First-principles data

DFT-PBEsol gives SnSiO<sub>4</sub> [Pc] a lattice parameter a of 5.231 Å, a b-axis length of 5.326 Å, a unit-cell edge length c of 9.097 Å, a theoretical density of 3.375 g/cm3, an average nearest-neighbor distance ⟨d<sub>NN</sub>⟩ of 1.686 Å and a β (conventional cell) of 125.1 °.